Computed values

compound, symmetry, method, result
Na3CrV2Te6, C2/m, r²SCAN+rVV10, Drude plasma frequency 0.98 eV; √⟨v_F²⟩ 1.72 ×10⁵ m/s; bulk resistivity × electron mean free path 104 ×10⁻¹⁶ Ω m²; smallest principal plasma frequency 0.45 eV; maximum plasma frequency 1.20 eV; resistivity scaling figure of merit ρλ for the best axis 66.7 ×10⁻¹⁶ Ω m²
NdAu2In, Fm-3m, r2SCAN, modulus of rigidity (G) 18.9 GPa; tensile modulus 53.0 GPa; Poisson coefficient 0.40; crystallographic density D_x 12.2 g/cm³; bulk modulus −V(∂P/∂V) 92.9 GPa; A_U 0.06